DFT results

the Mg-Y-Co-Cu compound MgYCoCu3 [R3m] was studied in LDA (remark: doubtful: it includes the strain energy of another functional's geometry), where its energy of mixing from MgYCu4 and MgYCo4 in the F-43m structure equals 14.34 meV/atom.